DFT results

optB88-vdW//rev-vdW-DF2 predicts that the reaction Rh(EtCp)(cod)* + O* → Rh(cod)* + cyclo[C(CH2CH3)CH(O)CHCHCH]* on Rh(100) (cod: 1,5-cyclooctadiene) (remark: the same calculation in rev-vdW-DF2 missed its lab check; an adsorbed state has a lower form, perhaps behind a barrier; only an estimate, as no saddle converged) has an activation barrier from the separately adsorbed reactants of 0.71 eV.